We ran PET-MAD-S 1.6 (machine-learned potential) on a η-AuSn4(001) slab (Ccce) (13.3 Å slab) and found that its surface energy σ is 0.44 J/m2.